Calculated properties

At the PET-MAD-S 1.6 (machine-learned potential) level, Y4ScCu5 (P4/mmm, tetragonal) shows a ΔEf of -0.23 eV atom⁻¹.
At the DFT-HSE06 level, Ti2AgAl3 (C2/m, monoclinic) shows an average DOS within approximately ±0.4 eV of the Fermi level of 0.324 states/eV per atom.
According to HSE12, a (11-20) slab of RbLiSnCl6 (P312, trigonal) (13.0 Å film) has an ionisation energy of 7.73 eV.
According to DFT-r2SCAN, a neutral Bi interstitial in MgInBi (F-43m) (24-atom cell) has a displacement d_max of the most displaced host atom of 2.930 angstrom.
At the DFT-HSE06 level, a (11-20) slab of 3R-ScCuO2 (6.4 Å film) shows an average distance from each atom to its closest neighbor of 1.869 angstrom, a film thickness (nucleus to nucleus) of 4.778 angstrom and a shortest interatomic distance of 1.823 angstrom.
According to DFT-r2SCAN, a (100) slab of K2LaReN4 (I-4, tetragonal) (9.1 Å film) has a CBM depth below vacuum of 2.53 eV.
At the N12 level, a neutral vacancy on the indium sublattice (site 2 of 5) in In2PAs (Pmm2, orthorhombic) (32-atom cell, from the pure elements) (remark: doubtful) shows a formation energy E_f of 4.16 eV.
At the DFT-PBEsol level, Sc2InS (R-3m, rhombohedral) shows an elastic-constant Debye temperature TD of 375.8 K.
According to r²SCAN+rVV10, a neutral interstitial nitrogen atom in Mo2NiAl9 (P1, triclinic) (36-atom cell) has an average DOS within approximately ±0.4 eV of the Fermi level of 0.363 states/eV per atom.
According to r²SCAN+rVV10, Ni substituting for Cu in KCuS (Pnma) (1 in 8) has a M_tot per cell of 1 μB and a largest single-site spin moment (m_max) of 0.886 μB.
At the DFT-HSE06 level, a (100) slab of Ga4GeSb2Te (I-42m, tetragonal) (6.0 Å film) shows a surface energy of 0.63 J m⁻².
At the PET-OMat-S (machine-learned potential) level, Co3Cu4 (I4mm, tetragonal) shows an elastic stiffness c44 of 97.01 GPa, a Poisson's ratio (Hill) of 0.329, a longitudinal wave velocity of the polycrystalline aggregate of 5.224 km/s, a transverse sound velocity vt of the polycrystalline aggregate of 2.639 km/s and an elastic-constant Debye temperature TD of 391.2 K.
According to MACE-MPA-0 (machine-learned potential), Ti4Zr2Co5Rh (I4/mmm) has a transverse sound velocity vt of the polycrystalline aggregate of 2.265 km/s and an elastic-constant Debye temperature TD of 312.6 K.
According to PET-OMat-S (machine-learned potential), Fe4Co4Pt (Imm2, orthorhombic) has an elastic-constant Debye temperature TD of 309.7 K.
At the PET-OMAD-S (machine-learned potential) level, a neutral Ir-on-Zn antisite in Ir7Zn (Fm-3m) (32-atom cell, Ir-rich) shows a formation energy E_f of 0.10 eV.
According to optB88-vdW, a (001) slab of ZrB12 (Fm-3m, cubic) (7.4 Å film) has a work function φ of 5.61 eV.